DFT results

Calculations on V3GaN in Cmcm with r²SCAN yield a shortest V–N bond length of 1.99 Å and a shortest V–Ga bond length of 2.56 Å.

With r²SCAN, we obtain for monoclinic Ga<sub>5</sub>CuS<sub>8</sub> in No. 5 a shortest Ga–S bond length of 2.24 Å and a shortest Cu–S bond length of 2.29 Å.

Calculations on orthorhombic RhCdCsF<sub>6</sub> in No. 74 with r²SCAN yield a shortest Rh–F bond length of 1.97 Å, a shortest Cd–F bond length of 2.18 Å and a shortest Cs–F bond length of 3.13 Å.

Calculations on DyAg(C2O4)(SO4)·H2O in C2/m with r²SCAN+rVV10 yield a shortest H–O bond length of 0.97 Å, a shortest C–O bond length of 1.25 Å, a shortest S–O bond length of 1.46 Å, a shortest Ag–O bond length of 2.24 Å and a shortest Dy–O bond length of 2.27 Å.

With r²SCAN, we obtain for tetragonal IrRuSrAs<sub>2</sub> in No. 119 a shortest Ir–As bond length of 2.43 Å, a shortest Ru–As bond length of 2.43 Å and a shortest Sr–As bond length of 3.36 Å.

With r²SCAN+rVV10, we obtain for orthorhombic C<sub>4</sub>H<sub>16</sub>Cl<sub>6</sub>N<sub>2</sub>Sn in No. 58 a shortest N–H bond length of 1.03 Å, a shortest H–C bond length of 1.08 Å and a shortest Sn–Cl bond length of 2.45 Å.

Calculations on orthorhombic AgCaGe in No. 44 with r²SCAN yield a shortest Ag–Ge bond length of 2.67 Å, a shortest Ca–Ge bond length of 3.10 Å and a shortest Ca–Ag bond length of 3.11 Å.

With r²SCAN, we obtain for triclinic Zr<sub>3</sub>BiF<sub>15</sub> in No. 2 a shortest Zr–F bond length of 1.99 Å and a shortest Bi–F bond length of 2.28 Å.